Computed values

Compound & Symmetry & Case & Method & Remark & Result \\
\hline
Fr₂CsRbPt₂H₄ & Amm2 & - & BEEF-vdW & - & mean electron effective mass 0.46 m_e \\
RbLiWO4 & I-4 & - & hybrid DFT (HSE06) & - & lowest optical phonon at the zone centre (negative if imaginary) 57.92 cm⁻¹ \\
Na₂Te (sodium telluride) & P4/nmm & - & DFT-PBEsol & without LO-TO splitting & highest zone-center phonon frequency 208 cm-1 \\
Na₄LiI₅ & R3̄m & - & DFT-PBEsol & - & elastic constant C13 12.88 GPa; elastic constant C33 29.37 GPa; elastic constant C44 12.20 GPa; Poisson's ratio (Hill average) 0.273; longitudinal speed of sound in a polycrystal 2.823 km/s; transverse speed of sound in a polycrystal 1.577 km/s \\
ZrPdAl & P6₃/mmc & lattice fixed to that of ZrNiAl & DFT-PBEsol & - & resistivity from phonons at 300 K (in the basal plane) 33.48 μΩ cm; resistivity from phonons at 300 K (along c) 17.33 μΩ cm; electron-phonon coupling constant λ 0.483; electrons' mean free path at 300 K 5.896 nm \\
InAl₄PAs₄ & R3m & - & DFT (r2SCAN) & - & volume 23.4 Å³/atom \\
LuZnPO & R3̄m & - & MACE-MPA-0 (machine-learned potential) & - & formation energy -1.94 eV/atom \\
SrCaOTe & P63mc & - & r2SCAN+D3(BJ)-ATM & - & lowest optical phonon at the zone centre (negative if imaginary) 47.11 cm⁻¹; mean electronic relative permittivity 4.344; long-wavelength refractive index (mean over directions) 2.084 \\